compound  space group  case  theory  E_vac − EF [eV]  experimental value
SnTaTe4  P2/m  two-dimensional crystal, 2-layer  revPBE  4.8  -
LiPd  P-6m2  (11-20) surface, 6.9 Å film  PBE  3.4  -
orthorhombic PtSi  Pnma  (001) surface, 8.9 Å film  PBE  4.8  PtSi (Pnma): work function = 5.4 eV (300 K)
Al4PtCoRu2  P4/mmm  (110) face, slab thickness = 8.4 Å  r2SCAN  4.9  -
1T-CrTe2  P-3m1  two-dimensional crystal, 4-layer  LDA  5.4  -
AuCuSn2  P-3m1  (11-20) surface, 8.5 Å film  optB86b-vdW  4.7  -
epsilon-SnCu3  Pmmn  (100) face, slab thickness = 4.3 Å  PBEsol+D3(BJ)  4.6  -
ordered Ta0.5Nb0.5N  -  slab cut parallel to the (10-10) plane, thickness ≈ 10 Å  PBEsol  4.3  -